DFT results

- calcium cadmium zinc sulfide CaCdZnS3 (Cm): MS0 atomic volume 25.3 Å³ per atom
- Pt2NiIn intermetallic (P4/mmm): HSE06 hybrid DFT frequency of the lowest Γ-point optical mode (negative values denote imaginary frequencies) 101.8 1/cm
- silver lithium gallium fluoride Ag2LiGaF6 (Fm-3m): SevenNet-0 (machine-learned potential) isotropic shear modulus μ (Hill approximation) 22.36 GPa, Young's modulus E in the Hill approximation 59.60 GPa, C11 81.10 GPa, C12 48.64 GPa, C44 27.70 GPa, Voigt-Reuss-Hill Poisson ratio ν_VRH 0.333
- CN3TaTi3 (P4/mmm): mBEEF formation enthalpy -1.45 eV atom⁻¹
- GdGa3O6 (R3), -1.2% uniaxial strain along [0001]: RS-DDH calculated band-gap energy 4.95 eV
- Co4As2P2SeS3 (P1): GW (G₀W₀@HSE06) calculated band-gap energy 2.25 eV
- IrRhPt10 intermetallic (I4/mmm), biaxially strained by +3% in the (001) plane: mBEEF electronic DOS in a window of about ±0.4 eV centered on the Fermi energy 1.447 states/eV per atom
- GeSi4Sn (Imm2): r2SCAN meta-GGA (remark: without LO-TO splitting) highest-frequency Γ mode without LO–TO splitting 465 1/cm
- Ag3PSe4 (P-43m): r2SCAN meta-GGA crystal density 5.519 g/cm3, nearest-neighbor distance averaged over all atoms 2.397 Å, a-axis lattice constant 5.865 Å, mean distance between the phosphorus site and the 4 closest atoms 2.243 Å
- scandium aluminum germanide ScAlGe (Cmcm): HSE06 hybrid DFT electronic DOS in a window of about ±0.2 eV centered on the Fermi energy 0.245 states/eV per atom
- calcium hafnium oxide (CaHfO3) (Cmcm): DFT-LDA formation enthalpy -3.77 eV atom⁻¹ [lab value: CaHfO3 (Pnma): formation enthalpy = -3.755 eV/atom (298 K)]
- CsSeTeY (R3m), fixed CsAcSeTe cell: r2SCAN meta-GGA (remark: without LO-TO splitting) highest-frequency Γ mode without LO–TO splitting 156 1/cm